r2SCAN predicts that an O atom (bonded to 1 Ga and 3 Zn; 3.32 Å from the defect) at interstitial H (charge -1; as a hydroxyl; nearest metals Zn at 2.4 Å, Zn at 2.5 Å, Ga at 2.6 Å, Zn at 2.7 Å and Ga at 3.2 Å) in amorphous Ga-Zn-O with Ga:Zn = 1:2 (remark: not checked against measurements; a learned potential made the glass; the structure isn't a minimum in HSE06; metals trap two of the electrons, and in HSE06 such forms are almost never as stable as charge +1; includes a lasting rearrangement of the glass; without the cell's charged background, about 0.2 eV higher per unit of positive charge; with the core hole its sign may differ) has a ΔEB(O 1s, initial state) with respect to the pristine-film O average of -0.12 eV and an initial-state O 1s core-level shift (CLS) from the same atom's binding energy in the pristine structure of 0.40 eV.
ωB97M-V/SMD//B3LYP-D4 predicts that the Si-N bond-breaking step in wet etching of SiCN (modeled by the Si(NH2)3-N(CH3)SiH3 cluster) by liquid water (pure water, 3 explicit water molecules added, via the associative pathway) (remark: this method missed its lab check) has a relative free energy ΔG of the adduct INT3 at 25 °C with the separated reactants as reference of 3.6 kJ mol⁻¹, a Gibbs free energy of the fourth intermediate (adduct) relative to the separated reactants at 25 °C of 28.4 kJ mol⁻¹ and a ΔG of TS5 (Si–N cleavage) vs. separated reactants at 25 °C of 34.1 kJ mol⁻¹.
LAK on r²SCAN geometries gives an O atom (bonded to 2 Ga and 1 Zn; 2.86 Å from the defect) at an O vacancy with one H 2.4 Å away (charge -1; as H on metal; the missing O was bonded to 1 Ga and 2 Zn; the metals nearest to the vacant site are Zn at 1.5 Å, Ga at 1.6 Å, Zn at 1.6 Å, Zn at 3.5 Å and Ga at 3.6 Å) in low-density amorphous InGaZnO4 (5.24 g/cm³) (remark: such values missed their lab check; a learned potential made the glass; metals trap two of the electrons, and in HSE06 such forms are almost never as stable as charge +1) a ¹⁷O quadrupolar coupling constant C_Q of 4.54 MHz.
PBE0-D3(BJ)/SMD//B3LYP-D4 predicts that the aqueous oxidation of the Si-Ge bond of Si(OH)-Ge at a corner of a ten-atom cage cut from silicon and capped with H, as on a (111) face, with Si elsewhere (a cluster model of SiGe) by peracetic acid (3 extra explicit H2O, [etchant] = 1 M, multistep oxidation pathway) (remark: this method missed its lab check; ωB97M-V's barriers for Ge and SiGe are far above those from measured etch rates) has an overall free-energy barrier ΔG‡ (25 °C, largest climb from the reactants or any earlier minimum) of 80.4 kJ mol⁻¹ and a log₁₀(k_TST/s⁻¹) per bond (25 °C, [etchant] = 1 M) of -1.3.
HSE06 ΔSCF on r²SCAN+rVV10 geometries gives a Si atom (in ClH2Si; bonded to 2 H and Cl, and to N of the surface) of reacted SiH2Cl2 (split into ClH2Si (on N) and Cl (on Si)) on clean (10-10) surface of β-Si3N4 (areal coverage of 0.76 per square nanometer) (remark: not checked against measurements; other products may be lower) an EB(Si 2p3/2) − EB(Si 2p3/2, Si bonded to 2 H and 2 Cl in SiH2Cl2 gas) of -1.63 eV.
PBEsol predicts that cobalt metal (P63/mmc, no. 194) (under uniaxial tension along [0001], all other stress components relaxed) (remark: not checked against measurements; in PBEsol an instability sets in before the peak) has an engineering tensile strain at peak stress of 25 %.
HSE06 predicts that the Si vacancy paired with a vanadium-on-Si substitution in 4H-carborundum (P63mc, no. 186) (Si(h) and Si(k) sites, total magnetization 1 μ_B (q = -2) and 0 μ_B (q = -3)) (remark: the spin is unsure; may be a broken-symmetry spin state; such values missed their lab check) has a photoluminescence linewidth at 0 K for recombination of a valence-band hole with the defect in charge state -3 of 0.36 eV.
r²SCAN+rVV10 gives HCl (one molecule) on free-standing h-BN monolayer with a mono-H-terminated 13-atom pore (the three rings about one B, 9 rim atoms) (physically adsorbed) a computed Γ–Γ electronic gap with 92 membrane atoms per supercell of 4.63 eV.
ωB97M-V/SMD//B3LYP-D4 predicts that the In–O bond-breaking reaction between the In silicate model cluster [In(OH)3-OSi(OH)3]⁻ and OH⁻ in aqueous medium (reactants plus 3 explicit H2O, etchant conc. 1 M, hydrolysis route) (remark: this method missed its lab check; continuum solvation is poor at so high a charge; includes the metal's uptake of water; the metal may hold too few waters; forms with a further bridge, which can be much lower, were left out) has an electronic energy of the exit-channel complex relative to the separated-reactant asymptote of -73.3 kJ mol⁻¹.
r2SCAN predicts that Ti-site P in amorphous Ti47N33O20 (averaged over the different sites) (remark: not checked against measurements; a learned potential made the glass) has an E_sub (vs. bulk P and bulk Ti) of 3.58 eV.
r2SCAN predicts that an O atom (bonded to 2 In and 2 Ga at 1.91 to 2.42 Å) in amorphous InGaZnO_x (In/Ga/Zn molar ratio 1/1/2) (pristine, quenched model 7) (remark: such values missed their lab check; a learned potential made the glass; the sign means little, as η is near 1) has a ¹⁷O quadrupolar coupling constant C_Q of 2.96 MHz and a quadrupole asymmetry parameter η of 0.92.
G0W0@r²SCAN + r²SCAN+rVV10 relaxation energies gives Pt on Mg's site in Mg3CdTe4 (P-43m) (an ordered alloy) (remark: spin-orbit coupling matters here, and is left out; less sure for a partly filled d or f shell; a charge may not be stable; the host's gap may be too narrow; not converged with the cell's size; not checked against measurements) a (+2/+1) CTL above the VBM of 0.21 eV and a (-1/-2) CTL above the VBM of 2.93 eV.
r2SCAN gives vanadium at an interstitial site in titanium silicocarbide (P63/mmc, no. 194) a partial charge on vanadium from Bader analysis of 0.21 e, a V site moment, m(V) of 1.29 μ_B, a V_rel of 12.5 Å^3, a shortest vanadium-silicon distance of 2.31 Å and a shortest vanadium-titanium distance of 2.50 Å.
rev-vdW-DF2 predicts that a single Ag dopant replacing a host atom 4.4 Å under the Ru(10-11) surface (remark: this method missed its lab check on pure metals) has an Ag-for-Ru substitution energy vs. solid silver and ruthenium of 1.77 eV.
HSE06 gives a Mn-on-Ti substitution (MnTi) in rutile titania (P42/mnm, no. 136) (charge -2, spin 5/2, about D2h symmetry, nucleus: Ti with 6 O at 1.87 to 1.99 Å, 3.56 Å from the atom with the most spin, mean of 4 alike) (remark: hardly checked against measurements for such a metal) a principal value of A(⁴⁷Ti) with the smallest magnitude of 0.00 MHz, a principal value of A(⁴⁷Ti) with the second-largest magnitude of 0.30 MHz, a largest-magnitude principal value of the ⁴⁷Ti hyperfine tensor of 0.52 MHz and an a_iso^core(⁴⁷Ti) of 0.35 MHz.
r2SCAN predicts that a Ga atom (neighbours O at 1.83, 1.84 and 1.87 Å; H at 1.53 Å; nearest metal Ga at 3.01 Å; 1.53 Å from the defect) at interstitial H (charge -1; as H on metal; nearest metals Ga at 1.5 Å, Ga at 2.6 Å, Ga at 2.6 Å, Ga at 2.7 Å and Ga at 3.4 Å) in amorphous Ga2O3 (remark: such values missed their lab check; a learned potential made the glass; usually not the lowest form at this charge) has a C_Q (e²qQ/h) of ⁷¹Ga of -24.0 MHz and a quadrupole asymmetry parameter η of 0.60.
r²SCAN+rVV10 gives the reaction Al* + 3 F* + 2 CH3CN(g) → Al vacancy + AlF3(CH3CN)2(g) at a top Al atom (originally bonded to 3 F and 3 O) on α-Al2O3(0001) slab with a fluorinated surface holding 10.2 F per nm² (restructured surface, 1.37 nm² supercell) (remark: not checked against measurements; the surface has many rebuilt forms, and lower ones may exist) an overall reaction energy per removed atom of 2.84 eV.
r²SCAN+rVV10 gives Ge(100)-p(2×2) + 7.8 I/nm², adsorbed on the bare buckled-dimer surface (in-plane supercell area: 1.28 nm2) (remark: a rebuilt layer, which a real surface needn't reach; this method missed its lab check on level shifts) an Ev of the slab's upper half relative to E_vac of -5.77 eV and a conduction band edge of the slab's upper half on the absolute (vacuum) scale of -4.87 eV.
r2SCAN predicts that a (001) slab of palladium monosilicide (Pnma, no. 62) (MnP prototype, axis order b < a < c, 18.4-Å slab, 1×1 relaxation cell, cleavage between planes spaced 0.89 Å, Si termination on both surfaces, for the terminating Si atom) has an out-of-plane displacement Δz from the bulk site (positive outward) of -0.11 Å, a displacement parallel to the surface from the ideal bulk site of 0.05 Å, a Bader charge of 0.56 e and a shortest silicon-palladium distance of 2.432 Å.
HSE06 gives a Sc-on-Si substitution (ScSi) in alpha-quartz silicon dioxide (P3221, no. 154) (remark: not converged with the cell's size; less sure for a partly filled d or f shell; a charge may not be stable; the carriers may be the host's own; the host's gap may be too narrow; not checked against measurements) a (+3/+2) CTL above the VBM of 0.30 eV, a (+2/+1) CTL above the VBM of 0.36 eV and a (+2/+1) CTL below the CBM of 7.46 eV.
RPBE//rev-vdW-DF2 gives the reaction HfCp(NH)Cl2* → Hf(HCl)CpNCl* on Hf/N-terminated HfN(100) (remark: this method puts whole depositions too far uphill) a surface reaction energy ΔE, each adsorbate in its own cell of 3.20 eV.
r²SCAN on r²SCAN+rVV10 geometries predicts that a C atom (bonded to 3 H and C) of intact adsorbed EtSH on bare hexagonal La2O3(0001) (coverage 0.83 per nm²) (remark: at best metastable, as a reacted form is lower) has a Bader charge on C in the ground state of 0.03 e.
ωB97M-V/SMD//B3LYP-D4 gives the aqueous oxidation of the Si-Ge bond of SiH(GeH3)(OH)-GeH3 (a cluster model of SiGe) by H2O2 with NH3 (3 further explicit waters, etchant at 1 mol/L, its parts already together, multistep oxidation) (remark: this method missed its lab check) an electronic energy ΔE of the prereaction complex referenced to the free reactants of -44.6 kJ mol⁻¹, an electronic energy of TS1 (Si–O bond formation and H transfer) relative to the separated reactants of -15.7 kJ mol⁻¹, an E_elec rel. to isolated reactants (INT, adduct) of -40.1 kJ mol⁻¹, a TS2 electronic energy relative to the reactant asymptote, concerted Ge-O formation, Si-Ge and O-O cleavage with H transfer of -19.7 kJ mol⁻¹ and an electronic energy of the exit-channel complex relative to the separated-reactant asymptote of -500.0 kJ mol⁻¹.
PBEsol ΔSCF on r²SCAN geometries predicts that interstitial Se in zinc-blende ZnSe (F-43m) (charge 0, atom: Se with 1 Se at 2.33 Å and 2 Zn at 2.37 to 2.47 Å, part of the defect) (remark: such values missed their lab check, which had only other elements) has a binding-energy shift of the Se 3d photoemission peak from its position in the defect-free material of -0.27 eV.